First-principles data

1. S1 Se1 Sr4 Te2 (Cmmm): HSE maximum phonon frequency at Γ (simulation cell) 174.7 1/cm, ΔE_mix vs. Cmmm Sr4SeTe3 and Cmmm Sr4SeS3 57.36 meV atom⁻¹
2. Au1 Mg2 Sc1 (F-43m): r²SCAN formation enthalpy -0.46 eV/atom
3. RbPBr6 (C2/m), +3% biaxial strain in the (001) plane, other dimensions held: DFT-LDA lowest zone-center optical phonon frequency (negative if imaginary) 19.19 1/cm
4. Ba1 Mg2 N2 (P-3m1): r²SCAN computed E_g (direct) 1.647 eV
5. LiAgAl2Se4 (I-42m), +5.4% shear strain between [110] and [001]: GGA-PBEsol (remark: without LO-TO splitting) highest optical phonon frequency at Γ 406 1/cm
6. Hf1 Si1 Zn2 (P4/mmm): HSE elastic stiffness coefficient c13 68.11 GPa, elastic stiffness coefficient c33 171.4 GPa, elastic stiffness coefficient c44 70.99 GPa, Voigt-Reuss-Hill Poisson ratio ν_VRH 0.245, speed of sound (longitudinal, polycrystalline) 4.862 km s⁻¹, speed of sound (shear waves, polycrystal) 2.825 km s⁻¹
7. Ba5 In1 (P4/mmm), -2.4% equibiaxial strain in (100): HSE volume 56.2 Å3/atom
8. K3Br2ClF6 (C2/m): HSE maximum phonon frequency at Γ (simulation cell) 480.0 1/cm, ΔE_mix vs. C2/m KClF2 and C2/m KBrF2 0.768 meV atom⁻¹
9. SmLa2O4Br (P4/mmm): HSE volume 19.4 Å3/atom
10. Ca1 Ge1 O5 Si1 (C2/c): r2SCAN+rVV10 (remark: doubtful) hole eff. mass (directional harmonic avg.) 2.826 m0
11. Al1 Co3 Ti2 (P4/mmm): AM05 computed bandgap energy 0.00 eV
12. Sc4 Se3 Te3 (Cm): r2SCAN+D3(BJ) hole eff. mass (directional harmonic avg.) 0.358 m0
13. In4AlAs5 (I-4m2): r²SCAN formation enthalpy -0.43 eV/atom
14. K1 Na2 Rb1 Se2 (P4mm): r²SCAN volume 30.0 Å3/atom
15. Rh2NiInB (P4/mmm): MACE-MPA-0 (machine-learned potential) G_VRH 69.13 GPa, polycrystalline Young's modulus (Hill) 183.1 GPa, elastic stiffness coefficient c11 321.3 GPa, elastic stiffness coefficient c12 112.3 GPa, elastic stiffness coefficient c13 105.6 GPa, elastic stiffness coefficient c33 278.2 GPa
16. In3P2As (Pmn21): GFN1-xTB (tight binding) G_VRH 20.99 GPa, polycrystalline Young's modulus (Hill) 56.62 GPa, Voigt-Reuss-Hill Poisson ratio ν_VRH 0.349, empirically estimated Vickers hardness 3.170 GPa, speed of sound (longitudinal, polycrystalline) 4.281 km s⁻¹, speed of sound (shear waves, polycrystal) 2.064 km s⁻¹